Simulation summary

HSE06 hybrid DFT predicts that the $\mathrm{Y_{Hf}}$–$\mathrm{V_{O}}$ pair in monoclinic HfO$_{2}$ (space group P2$_{1}$/c) (O site, CN = 3 (Hf), d$_{avg}$ = 2.08 Å, M = 0 μB (q = +1), 1 μB (q = 0), metastable at q = 0) (remark: the host also self-traps holes; such energies were too low in their lab check) has a vertical luminescence energy for valence-band hole capture, initial defect charge 0 of 2.63 eV and a vertical valence-band-to-defect transition energy, initial charge +1 of 5.24 eV.